the aqueous cleavage of the Si-N bond of SiF3-NHSiH3 (a cluster model of silicon nitride) by water, 4 further explicit waters, in pure water, associative path | PBE0-D3(BJ)/SMD//B3LYP-D4 (remark: this method missed its lab check; no saddle was found, so a constrained structure stands in for it) | Gibbs energy of the first transition state relative to the separated reactants (Si-O forms, 25 °C) 27.1 kJ/mol | Gibbs energy of the fourth transition state relative to the separated reactants (Si-N breaks, 25 °C) -1.7 kJ/mol
aqueous cleavage of the Si-C bond of SiF3-C≡CH (a cluster model of a low-k film, as made or after a plasma) by OH⁻, explicit solvation by 3 further H2O, 1 mol dm⁻³ etchant, by an associative mechanism | ωB97M-V/C-PCM//B3LYP-D4 (remark: this method missed its lab check; no saddle was found, so a constrained structure stands in for it) | Gibbs energy of the first transition state relative to the separated reactants (Si-O forms and H transfer, 25 °C) 42.0 kJ/mol
the aqueous cleavage of the Zr-O bond of Zr(OH)3-OZr(OH)3 (a cluster model of ZrO2) by two HF, 3 further explicit waters, etchant at 1 mol/L, its parts already together, a path on which the metal first binds the new group | LC-ωPBE-D3(BJ)/SMD//B3LYP-D4 (remark: this method missed its lab check; includes the metal's uptake of water; the metal may hold too few waters; forms with a further bridge, which can be much lower, were left out) | Gibbs energy of the first transition state relative to the separated reactants (Zr-F forms, 25 °C) -64.2 kJ/mol | Gibbs energy of the second intermediate relative to the separated reactants (with the bond whole and a new group other than water on the metal, 25 °C) -136.8 kJ/mol | Gibbs energy of the third transition state relative to the separated reactants (Zr-F forms, 25 °C) -98.3 kJ/mol | Gibbs energy of the third intermediate relative to the separated reactants (with the bond whole and a new group other than water on the metal, 25 °C) -179.9 kJ/mol
oxidation of the Si-Si bond in the silicon cluster model SiF3-SiH3 by H2SO5 in aqueous solution, 3 additional explicit water molecules, 1 M preassociated etchant, stepwise oxidation | LC-ωPBE-D3(BJ)/SMD//B3LYP-D4 (remark: this method missed its lab check; in ωB97M-V/SMD it lies below a neighboring minimum, so is no barrier from that side) | Gibbs energy of the first transition state relative to the separated reactants (Si-O forms and H transfer, 25 °C) 59.3 kJ/mol
aqueous oxidation of the Si-Ge bond of Si(OH)2-Ge on an edge of a ten-atom cage cut from silicon and capped with H, as on a (100) face, with Si elsewhere (a cluster model of SiGe) by H2O2, 3 additional explicit water molecules, 1 M etchant, stepwise oxidation | r2SCAN-D4/SMD//B3LYP-D4 (remark: this method missed its lab check; in ωB97M-V/SMD it lies below a neighboring minimum, so is no barrier from that side) | Gibbs energy of the first transition state relative to the separated reactants (Si-O forms and H transfer, 25 °C) 42.0 kJ/mol
acetic acid attack in water that cleaves the W–O bond of a WO2(OH)-OWO2OH cluster used to model WO3, 3 additional explicit water molecules, 1 M etchant, pathway in which the metal first binds the incoming group | PBE0-D3(BJ)/SMD//B3LYP-D4 (remark: this method missed its lab check; includes the metal's uptake of water; the metal may hold too few waters; forms with a further bridge, which can be much lower, were left out) | Gibbs energy of the first transition state relative to the separated reactants (W-O forms, 25 °C) -13.9 kJ/mol | Gibbs energy of the second transition state relative to the separated reactants (H transfer, 25 °C) -9.0 kJ/mol | Gibbs energy of the second intermediate relative to the separated reactants (with the bond whole and a new group other than water on the metal, 25 °C) -7.8 kJ/mol | Gibbs energy of the third transition state relative to the separated reactants (W-O breaks, 25 °C) 13.0 kJ/mol
aqueous oxidation of the Si-Si bond of SiH2(NH2)-SiH3 (a cluster model of silicon-rich nitride) by H2O2, 3 additional explicit water molecules, 1 M etchant, stepwise oxidation | r2SCAN-D4/SMD//B3LYP-D4 (remark: this method missed its lab check; no saddle was found, so a constrained structure stands in for it) | Gibbs energy of the first transition state relative to the separated reactants (Si-O forms, 25 °C) 49.7 kJ/mol
H2O2-induced oxidation in water of the Si–Ge linkage in a Si(OH)F2–GeH3 cluster representing SiGe, 3 additional explicit water molecules, 1 M etchant, stepwise oxidation | ωB97M-V/C-PCM//B3LYP-D4 (remark: this method missed its lab check; in ωB97M-V/SMD it lies below a neighboring minimum, so is no barrier from that side) | Gibbs energy of the first transition state relative to the separated reactants (Si-O forms and H transfer, 25 °C) 46.3 kJ/mol
the aqueous cleavage of the Si-N bond of Si(NH2)F2-N(SiH3)2 (a cluster model of silicon nitride) by two HF, 3 further explicit waters, etchant at 1 mol/L, its parts already together, associative path | PBE0-D3(BJ)/SMD//B3LYP-D4 (remark: this method missed its lab check; no saddle was found, so a constrained structure stands in for it) | Gibbs energy of the first transition state relative to the separated reactants (Si-F forms, 25 °C) 38.3 kJ/mol
aqueous cleavage of the Si-O bond of Si(OH)-O at a corner of the cube Si8O12, whose other corners bear H (a cluster model of SiO2) by water (helped by H3PO4), explicit solvation by 3 further H2O, 1 mol dm⁻³ etchant, by an associative mechanism | LC-ωPBE-D3(BJ)/SMD//B3LYP-D4 (remark: this method missed its lab check; in ωB97M-V/SMD it lies below a neighboring minimum, so is no barrier from that side) | Gibbs energy of the first transition state relative to the separated reactants (Si-O forms and 2 H transfers, 25 °C) 77.5 kJ/mol
F⁻-mediated splitting of SiF3-N(CH3)SiH3 (SiCN model cluster) at its Si–N bond under aqueous conditions, explicit solvation by 3 further H2O, 1 mol dm⁻³ etchant, by an associative mechanism | PBE0-D3(BJ)/SMD//B3LYP-D4 (remark: this method missed its lab check; no saddle was found, so a constrained structure stands in for it; in ωB97M-V/SMD it lies below a neighboring minimum, so is no barrier from that side) | Gibbs energy of the first transition state relative to the separated reactants (Si-F forms, 25 °C) 35.3 kJ/mol
Si–O bond breaking by HF2⁻ in aqueous solution for Si(CH2SiH3)(OH)2–OSiH3, a cluster model of a low-k dielectric film or silane monolayer, explicit solvation by 3 further H2O, 1 mol dm⁻³ etchant, by an associative mechanism | PBE0-D3(BJ)/SMD//B3LYP-D4 (remark: this method missed its lab check) | Gibbs energy of the first transition state relative to the separated reactants (Si-F forms, 25 °C) 60.9 kJ/mol | Gibbs energy of the intermediate relative to the separated reactants (adduct, 25 °C) 46.5 kJ/mol | Gibbs energy of the second transition state relative to the separated reactants (Si-O breaks and H transfer, 25 °C) 62.3 kJ/mol
H3PO4-mediated hydrolytic scission of the Si–O bond in aqueous Si(OH)3-OGa(OH)2(H2O) (a molecular model of gallium silicate), explicit solvation by 3 further H2O, 1 mol dm⁻³ etchant, by an associative mechanism | PBE0-D3(BJ)/SMD//B3LYP-D4 (remark: this method missed its lab check; includes the metal's uptake of water; the metal may hold too few waters; forms with a further bridge, which can be much lower, were left out) | Gibbs energy of the first transition state relative to the separated reactants (Si-O forms and 2 H transfers, 25 °C) 50.4 kJ/mol | Gibbs energy of the intermediate relative to the separated reactants (adduct, 25 °C) 28.5 kJ/mol | Gibbs energy of the second transition state relative to the separated reactants (Si-O breaks, 25 °C) 38.6 kJ/mol
the aqueous cleavage of the Si-Si bond of SiH(SiH3)2-SiH3 (a cluster model of silicon) by F⁻, 3 further explicit waters, etchant at 1 mol/L, associative path | ωB97M-V/SMD//B3LYP-D4 (remark: this method missed its lab check; no saddle was found, so a constrained structure stands in for it; in ωB97M-V/SMD it lies below a neighboring minimum, so is no barrier from that side) | Gibbs energy of the first transition state relative to the separated reactants (Si-F forms, 25 °C) 56.8 kJ/mol | Gibbs energy of the second transition state relative to the separated reactants (Si-Si breaks, 25 °C) 102.5 kJ/mol
the aqueous cleavage of the Si-O bond of SiH2(SiH3)-OH (a cluster model of silicon) by water (helped by H3PO4), 3 further explicit waters, etchant at 1 mol/L, associative path | LC-ωPBE-D3(BJ)/SMD//B3LYP-D4 (remark: this method missed its lab check; in ωB97M-V/SMD it lies below a neighboring minimum, so is no barrier from that side) | Gibbs energy of the first transition state relative to the separated reactants (Si-O forms and H transfer, 25 °C) 51.0 kJ/mol
HF2⁻-mediated Ga–N bond breaking with NH4⁺ participation in the GaN model compound Ga(OH)2(H2O)-NHGa(OH)2(H2O) in water, with 3 extra waters treated explicitly, 1 mol L⁻¹ preassembled etchant, metal first coordinates the incoming group | ωB97M-V/C-PCM//B3LYP-D4 (remark: this method missed its lab check; includes the metal's uptake of water; the metal may hold too few waters; forms with a further bridge, which can be much lower, were left out) | Gibbs energy of the first transition state relative to the separated reactants (Ga-F forms, 25 °C) 0.1 kJ/mol
Si-N bond scission by aqueous H3PO4 in Si(NH2)2(OH)-NHSiH3 (a model cluster for Si3N4), explicit solvation by 4 further H2O, 1 mol dm⁻³ etchant, by an associative mechanism | r2SCAN-D4/SMD//B3LYP-D4 (remark: this method missed its lab check; the vibrations don't confirm a saddle) | Gibbs energy of the first transition state relative to the separated reactants (Si-O forms, 25 °C) -6.5 kJ/mol
HF2⁻-induced splitting of SiF3-OSi(OH)3 (SiO2 model cluster) at its Si–O bond under aqueous conditions, explicit solvation by 2 further H2O, 1 mol dm⁻³ etchant, by an associative mechanism | ωB97M-V/SMD//B3LYP-D4 (remark: this method missed its lab check; the vibrations don't confirm a saddle) | Gibbs energy of the first transition state relative to the separated reactants (Si-F forms, 25 °C) 8.6 kJ/mol
reaction of NH2OH, via its O atom, with the Ga2O3 cluster model Ga(OH)2(H2O)-OGa(OH)2(H2O) that breaks the Ga–O bond in aqueous solution, 3 additional explicit water molecules, 1 M etchant, pathway in which the metal first binds the incoming group | r2SCAN-D4/SMD//B3LYP-D4 (remark: this method missed its lab check; includes the metal's uptake of water; the metal may hold too few waters; forms with a further bridge, which can be much lower, were left out) | Gibbs energy of the first transition state relative to the separated reactants (Ga-O forms and H transfer, 25 °C) -7.8 kJ/mol | Gibbs energy of the intermediate relative to the separated reactants (with the bond whole and a new group other than water on the metal, 25 °C) -24.3 kJ/mol | Gibbs energy of the second transition state relative to the separated reactants (Ga-O breaks, 25 °C) 1.2 kJ/mol
Si–Si oxidation reaction between the HO2⁻ anion and the SiF3–SiH2SiH3 molecular cluster model of silicon in water, 3 additional explicit water molecules, 1 M etchant, stepwise oxidation | LC-ωPBE-D3(BJ)/SMD//B3LYP-D4 (remark: this method missed its lab check; no saddle was found, so a constrained structure stands in for it) | Gibbs energy of the first transition state relative to the separated reactants (Si-O forms and H transfer, 25 °C) 19.6 kJ/mol
the aqueous oxidation of the Si-H bond of SiF3-H by H2O2 with NH3, 3 further explicit waters, etchant at 1 mol/L, its parts already together, multistep oxidation | ωB97M-V/C-PCM//B3LYP-D4 (remark: this method missed its lab check; no saddle was found, so a constrained structure stands in for it) | Gibbs energy of the first transition state relative to the separated reactants (Si-O forms and H transfer, 25 °C) 35.2 kJ/mol
oxidation of the Si–H bond in the silicon cluster model SiH(SiH3)(OH)–H by peracetic acid in water, 3 additional explicit water molecules, 1 M etchant, stepwise oxidation | LC-ωPBE-D3(BJ)/SMD//B3LYP-D4 (remark: this method missed its lab check; in ωB97M-V/SMD it lies below a neighboring minimum, so is no barrier from that side) | Gibbs energy of the first transition state relative to the separated reactants (Si-O forms and 2 H transfers, 25 °C) 66.4 kJ/mol
wet chemical oxidation of the Si-Ge bond in SiGe (cluster model Si(OH)3-Ge(GeH3)3) by HO2⁻ in water, 3 additional explicit water molecules, 1 M etchant, stepwise oxidation | r2SCAN-D4/SMD//B3LYP-D4 (remark: this method missed its lab check) | Gibbs energy of the first transition state relative to the separated reactants (Si-O forms, 25 °C) 12.9 kJ/mol | Gibbs energy of the intermediate relative to the separated reactants (adduct, 25 °C) -9.3 kJ/mol | Gibbs energy of the second transition state relative to the separated reactants (Ge-O forms, Si-Ge breaks, O-O breaks and H transfer, 25 °C) -24.9 kJ/mol | Gibbs energy of the product complex relative to the separated reactants (25 °C) -452.8 kJ/mol
splitting of the silicon model compound Si(SiH3)(OH)2-SiH3 at the Si-Si bond by the HF2⁻ anion in water, 1 additional explicit water molecule(s), etchant 1 mol/L, associative pathway | ωB97M-V/SMD//B3LYP-D4 (remark: this method missed its lab check; the vibrations don't confirm a saddle; with so few waters the separated reactants lie too high, so the etchant seems too reactive) | Gibbs energy of the first transition state relative to the separated reactants (Si-F forms, 25 °C) 40.3 kJ/mol